Computed values

DFT-PBEsol run on NbAuAl (P6_3/mmc) finished: density of states within about 0.2 eV of the Fermi level = 0.667 states/eV per atom, shear modulus (Hill average) = 77.10 GPa, Young's modulus (Hill average) = 201.3 GPa, elastic constant C11 = 290.0 GPa, elastic constant C12 = 143.2 GPa, elastic constant C13 = 114.4 GPa
Stillinger-Weber (force field) run on Cd3Zn3S2Te4 (Cm), (001) plane strained biaxially by +1.5%, remaining dimensions unchanged finished: lowest optical phonon at the zone centre (negative if imaginary) = 51.65 cm⁻¹
GFN1-xTB (tight binding) run on GeSi3 (R3m), (0001) in-plane biaxial strain of -1.6% finished: volume = 22.0 Å³/atom
DFT-r2SCAN run on Mo6SiAs (Pm-3) finished: formation energy = -0.19 eV/atom
DFT-r2SCAN run on Ag4SrPbO4 (C2) finished: static dielectric constant = 10.9
DFT-r2SCAN run on Nb4SiC2P (P-6m2) finished: density of states within about 0.2 eV of the Fermi level = 0.319 states/eV per atom
Stillinger-Weber (force field) run on Zn5S4Se (R3m) finished: shear modulus (Hill average) = 27.08 GPa, Young's modulus (Hill average) = 73.25 GPa, elastic constant C11 = 118.3 GPa, elastic constant C12 = 63.19 GPa, elastic constant C13 = 63.30 GPa, elastic constant C33 = 129.8 GPa
DFT-HSE06 run on PtZnSi4N4 (P42/mcm) finished: volume = 29.5 Å³/atom
DFT-HSE06 run on CaMn2As2 (P-3m1), (0001) plane strained biaxially by +3%, remaining dimensions unchanged (remark: not the ground state) finished: largest spin moment on one atom = 4.636 μB, energy relative to the unstrained cell = 18.32 meV/atom, mean in-plane stress, positive in tension = 3.969 GPa
DFT-r2SCAN run on NiCu3Ag2 (P-3m1) finished: density of states within about 0.2 eV of the Fermi level = 0.446 states/eV per atom
PET-OMat-S (machine-learned potential) run on BaSrCoNiO6 (F-43m) finished: shear modulus (Hill average) = 52.16 GPa, Young's modulus (Hill average) = 137.4 GPa, elastic constant C11 = 173.8 GPa, elastic constant C12 = 100.7 GPa, elastic constant C44 = 66.23 GPa, Poisson's ratio (Hill average) = 0.317
DFT (LDA) run on Ba2AlAu (Amm2) finished: computed band gap = 0.00 eV
rVV10 run on GeBi4Te7 (P-3m1), (0001) in-plane biaxial strain of -3% finished: energy relative to the unstrained cell = 12.92 meV/atom, mean in-plane stress, positive in tension = -2.049 GPa
DFT (LDA) run on La2PtSe (R-3m) finished: volume = 26.8 Å³/atom
DD-r2SCANH+SOC run on Fr2KInH2F4 (I4/mmm) finished: computed smallest direct gap = 8.704 eV
r2SCAN+D3(BJ) run on NaLaTe2 (R-3m) finished: hole mass (harmonic mean over directions) = 0.888 m_e
PET-MAD-S 1.6 (machine-learned potential) run on CaPtH2 (R-3m) finished: lowest optical phonon at the zone centre (negative if imaginary) = 120.4 cm⁻¹
DFT-HSE06 run on spinel ZnGa2O4 (Fd-3m) finished: computed band gap = 4.40 eV
GW (G0W0 from HSE06) run on SnHg2ZnTe4 (P3m1) (remark: doubtful) finished: computed band gap = 0.69 eV
N12 run on BeOsGe (I4mm) finished: hole mass (harmonic mean over directions) = 0.260 m_e, shear modulus (Hill average) = 173.5 GPa, Young's modulus (Hill average) = 417.1 GPa, elastic constant C11 = 437.5 GPa, elastic constant C12 = 129.8 GPa
DFT-r2SCAN run on Ga5P4As (R3m) finished: lowest optical phonon at the zone centre (negative if imaginary) = 54.58 cm⁻¹
DFT-r2SCAN run on In5P2As3 (I-4m2) finished: density = 5.223 g/cm³, mean distance to the nearest neighbour = 2.599 Å, lattice constant a = 4.263 Å, lattice constant c = 30.12 Å, mean distance from the As site to its 4 nearest neighbours = 2.632 Å
DFT-r2SCAN run on BeAg2SnTe4 (I-42m) finished: density = 5.841 g/cm³, mean distance to the nearest neighbour = 2.598 Å, lattice constant a = 6.087 Å, lattice constant c = 13.10 Å, mean distance from Ag to its 4 nearest neighbours = 2.770 Å
GW (G0W0 from PBE) run on KAgZn3S3O (Cm) finished: computed band gap = 1.38 eV
r2SCANh run on AgBS2 (I-42d) finished: volume = 16.1 Å³/atom
DFT-r2SCAN run on Ga3Al2N5 (I-4m2), pressure: 2 GPa finished: volume = 10.9 Å³/atom
DFT-PBEsol run on Cs5AuS2Se (P4/mmm) finished: hole mass (harmonic mean over directions) = 1.236 m_e, highest zone-centre vibration of the computed cell = 370.8 cm⁻¹
DFT-r2SCAN run on Cu2HgCl3I (P1) finished: mean electron effective mass = 0.30 m_e
DFT-r2SCAN run on MgN6 (Fddd) (remark: doubtful: two programs disagree under PBEsol) finished: lattice constant c = 15.65 Å
DFT-PBEsol run on TlSbF6 (C2/m) finished: formation energy = -2.24 eV/atom
rSCAN run on Ti2WSi6 (C222) (remark: doubtful: it includes the strain energy of another functional's geometry) finished: formation energy = -0.46 eV/atom
AM05 run on Y3CuZn2 (P4/mmm) finished: density of states within about 0.2 eV of the Fermi level = 0.993 states/eV per atom